Formula & Case & Functional & Remark & Result \\
\hline
α-cristobalite SiO2(101) with 4.9 single silanols per nm² & band of the O-H stretch of hydrogen-bonded OH bonded to Hf and Si (one mode per cell) at the reacting site before the step O-HfCl3* + N2H4 → O-HfCl2(NHNH2)* + HCl (earlier: HfCl4 binds at O-H and loses Cl as HCl), 1.6 nm² cell & rev-vdW-DF2 & - & average bond length for the stretching mode 0.990 Å \\
otherwise H-covered Si(110) & band of the Si-H stretch of SiH bonded to three Si (2 modes per cell) at the reacting site before the step Cl* + H* → HCl(g) (at two bonded surface atoms (Ge-Cl and Ge-H)), 1.3 nm² cell & rev-vdW-DF2 & - & average bond length for the stretching mode 1.502 Å \\
NH$_2$/NH-terminated β-Si$_3$N$_4$(0001) (6.0 NH$_2$ nm⁻², 6.0 NH nm⁻²) & band of the antisymmetric Si-N stretch of N bonded to Hf and two Si (one mode per cell) at the reacting site after the step N-HfCl3* + NH3 → N-HfCl2(NH2)* + HCl (earlier: HfCl4 binds at N-H and loses Cl as HCl), cell area 1.5 nm² & r2SCAN+rVV10 & the product may have lower forms & average bond length for the stretching mode 1.696 Å; interatomic force constant along the bond axis, from the Cartesian Hessian 20.2 eV/Å²; weight of the assigned motion in the band 68 % \\
ZnO(10$\bar{1}$0) (wurtzite, hydroxylated, terminal OH 3.0/nm², bridging OH 3.0/nm², H$_2$O 3.0/nm²) & band of the Zn-O stretch of OH2 bonded to Zn (mixed with the skeletal bend at Zn bonded to four O; 4 modes per cell), cell area 1.3 nm² & rev-vdW-DF2 & - & average bond length for the stretching mode 2.036 Å \\
hydroxyl-terminated monoclinic HfO$_2$($\bar{1}$11) with 2.3 terminal and 2.3 bridged OH per nm² & band of the Hf-Cl stretch of Cl bonded to Hf (one mode per cell) at the reacting site after the step (O)2HfCl2* + H2O → (O)2HfCl(OH)* + HCl (earlier: HfCl4 binds at O-H and loses Cl as HCl, then the grafted group loses Cl as HCl to another O-H), cell area 1.3 nm² & PBEsol & the product may have lower forms & average bond length for the stretching mode 2.353 Å \\
pristine Ru(0001) slab & band of the symmetric Si-C stretch of CH3 bonded to Ru and Si (mixed with the skeletal bend at Ru bonded to C, 9 Ru and Si; one mode per cell) at the reacting site before the step Cl* + SiMe3* → SiMe3Cl (earlier: SiMe3Cl dissociates at its bond to Cl), cell area 1.0 nm² & r2SCAN+rVV10 & - & average bond length for the stretching mode 1.923 Å; interatomic force constant along the bond axis, from the Cartesian Hessian 9.4 eV/Å²; weight of the assigned motion in the band 64 % \\
(OH + H)/Ge(100)-(2×1) with one pair on every dimer and all pairs oriented alike along the row & band of the Ge-O stretch of OH bonded to Ge (2 modes per cell) at the reacting site after the step O-H* + SiMe3(NMe2) → O-SiMe3* + HNMe2, cell area 1.3 nm² & PBEsol & the product may have lower forms & average bond length for the stretching mode 1.799 Å \\
hydroxylated α-Al$_2$O$_3$(0001) slab bearing 15.3 bridging OH per square nanometer of surface & band of the C-C stretch of CH bonded to two C (the higher in wavenumber of 2 such; one mode per cell) at the reacting site after the step O-H* + Hf(MeCp)2Me(OMe) → O-Hf(MeCp)2(OMe)* + CH4, cell area 1.4 nm² & r2SCAN+rVV10 & the product may have lower forms & average bond length for the stretching mode 1.383 Å; interatomic force constant along the bond axis, from the Cartesian Hessian 34.1 eV/Å²; weight of the assigned motion in the band 49 % \\